DFT results

| Crystal | Space group | System | Functional | Remark | Relative energy vs. the R3m ordering with 20% heteroatomic pairs [meV/atom] |
|---|---|---|---|---|---|
| MgCdHg$_{2}$Se$_{4}$ | R3m | R3m-type order, 10% pairs of dissimilar atoms | N12 | doubtful: it includes the strain energy of another functional's geometry | -0.958 |
| Hf2Nb2WC5 | R3m | R3m order with 10% unlike pairs | PET-OMAD-S (machine-learned potential) | - | 13.45 |
| Pb4SSe2Te | R-3m | R3m order with 40% unlike pairs | GAM | doubtful: it includes the strain energy of another functional's geometry | -0.297 |
| ScIn$_{2}$Al$_{2}$N$_{5}$ | R3m | R3m-type order, 10% pairs of dissimilar atoms | HSE06 | doubtful: it includes the strain energy of another functional's geometry | -4.161 |
| Mg$_{2}$HgZnS$_{4}$ | R3m | R3m-type order, 30% pairs of dissimilar atoms | HSE06 | - | -0.090 |